Computed values

gas-phase reaction of NbCl5 with HN(CH3)2 to form Nb(N(CH3)2)Cl4 by proton transfer and HCl elimination; transition-state theory with Eckart tunneling on PBE0-D3(BJ)//ωB97X-D3(BJ) (remark: the same calculation in ωB97M-V missed its lab check on rates); base-10 logarithm of the limiting high-pressure rate constant k∞ in cm³ molecule⁻¹ s⁻¹ at 100 °C -19.0; base-10 logarithm of the limiting high-pressure rate constant k∞ in cm³ molecule⁻¹ s⁻¹ at 200 °C -18.0; base-10 logarithm of the limiting high-pressure rate constant k∞ in cm³ molecule⁻¹ s⁻¹ at 300 °C -17.3; base-10 logarithm of the limiting high-pressure rate constant k∞ in cm³ molecule⁻¹ s⁻¹ at 400 °C -16.8
vapor-phase ligand metathesis of TiI4 with SiH(CH3)3 giving TiHI3 and SiI(CH3)3; transition-state theory with Eckart tunneling on r2SCAN-D4//ωB97X-D3(BJ) (remark: not checked against measurements); base-10 logarithm of the limiting high-pressure rate constant k∞ in cm³ molecule⁻¹ s⁻¹ at 100 °C -28.3; base-10 logarithm of the limiting high-pressure rate constant k∞ in cm³ molecule⁻¹ s⁻¹ at 200 °C -25.4; base-10 logarithm of the limiting high-pressure rate constant k∞ in cm³ molecule⁻¹ s⁻¹ at 300 °C -23.5; base-10 logarithm of the limiting high-pressure rate constant k∞ in cm³ molecule⁻¹ s⁻¹ at 400 °C -22.2
vapor-phase ligand metathesis of B(CH3)3 with SiH2Cl2 giving BCl(CH3)2 and SiH2ClCH3; transition-state theory with Eckart tunneling on r2SCAN-D4//ωB97X-D3(BJ) (remark: not checked against measurements); base-10 logarithm of the limiting high-pressure rate constant k∞ in cm³ molecule⁻¹ s⁻¹ at 100 °C -38.6; base-10 logarithm of the limiting high-pressure rate constant k∞ in cm³ molecule⁻¹ s⁻¹ at 200 °C -33.6; base-10 logarithm of the limiting high-pressure rate constant k∞ in cm³ molecule⁻¹ s⁻¹ at 300 °C -30.4; base-10 logarithm of the limiting high-pressure rate constant k∞ in cm³ molecule⁻¹ s⁻¹ at 400 °C -28.0
gas-phase reaction Ru(tmm)(CO)2 + Si(OH)3(Si(OH)3) → Ru(Si(OH)3)2(tmm)(CO)2, second reactant: a molecular model of an oxygen vacancy, which is an Si-Si bond; surface modeled: silica; tmm: trimethylenemethane; transition-state theory with Eckart tunneling on r2SCAN-D4//ωB97X-D3(BJ) (remark: not checked against measurements; overstated, as the saddle lies below the reactants); base-10 logarithm of the limiting high-pressure rate constant k∞ in cm³ molecule⁻¹ s⁻¹ at 100 °C -13.0; base-10 logarithm of the limiting high-pressure rate constant k∞ in cm³ molecule⁻¹ s⁻¹ at 200 °C -13.8; base-10 logarithm of the limiting high-pressure rate constant k∞ in cm³ molecule⁻¹ s⁻¹ at 300 °C -14.3; base-10 logarithm of the limiting high-pressure rate constant k∞ in cm³ molecule⁻¹ s⁻¹ at 400 °C -14.7